DFT results

GaF3(01-12) with one added GaF3 unit, added Ga atom (originally bonded to 6 F) carrying 3 OCH3 (the surface has 3 F fewer), 2.01 nm² cell
functional: r²SCAN+rVV10
atoms-in-molecules (AIM) Bader charge of Ga: 2.10 e
summed ligand Bader charge: -1.78 e
outward displacement of the Ga atom: -0.02 Å
minimum Ga-surface bond length: 2.00 Å
number of surface bonds retained by the Ga atom: 2